1. Sc4RhCu3 in Pmmm: r²SCAN nearest neighbours (Sc–Rh) 2.78 Å, nearest neighbours (Sc–Cu) 2.80 Å
2. AgCuGaF6 in C2/c: r2SCAN+U nearest neighbours (Ga–F) 1.88 Å, nearest neighbours (Cu–F) 1.91 Å, nearest neighbours (Ag–F) 2.43 Å